Simulation summary

According to r²SCAN+rVV10, BiSb3Te6 (R-3m) has a nearest-neighbour Sb–Te distance of 3.00 Å and a nearest-neighbour Bi–Te distance of 3.06 Å.

According to r²SCAN+rVV10, orthorhombic NbNiTe$_{5}$ (Cmcm) has a nearest-neighbour Ni–Te distance of 2.56 Å and a nearest-neighbour Nb–Te distance of 2.82 Å.